Calculated properties

Ta3VRu4 (space group Pmmm) by r²SCAN → Ta 5d PDOS per atom integrated over occupied states 3.8, occupied Ta 5d band centre relative to E_F -3.71 eV, V 3d PDOS per atom integrated over occupied states 3.7, occupied V 3d band centre relative to E_F -2.02 eV, Ru 4d PDOS per atom integrated over occupied states 7.3, occupied Ru 4d band centre relative to E_F -3.47 eV
KGeAsSe₃ (space group P2₁/m, no. 11) by r2SCAN+rVV10 → effective mass of electrons along the crystallographic b axis 0.18 mₑ, electron effective mass m_e* at 5° to [101] 0.66 mₑ, electron effective mass m_e* at 19° to [101̄] 4.6 mₑ
SrPtZnAl (space group R3m, no. 160) by r²SCAN → worst-axis resistivity scaling figure of merit ρ_0 × λ 44.1 ×10⁻¹⁶ Ω m²
Ti₁₅VO₂₄ (space group P1, no. 1) by r2SCAN+U → electron density-of-states effective mass 9.3 mₑ, CB effective density of states at 300 K 7.1e+20 cm^-3, spacing of the two lowest conduction bands in the spin channel of the CBM 0.01 eV, hole effective mass m_h* 29 mₑ, m*_DOS,h 9.9 mₑ, effective density of states for holes at T = 300 K 7.9e+20 cm^-3